When BGeLiS$_{4}$ (C2, monoclinic) is calculated with GGA-PBEsol, the energy measured from that of the I$\bar{4}$ ordering with an unlike-pair fraction of 100% is 128.2 meV/atom.
When CaMnSb$_{2}$ (P4/nmm, tetragonal) ((001) in-plane biaxial strain of -1.5%) is calculated with r²SCAN, the magnetization M is 0.00 μB/atom.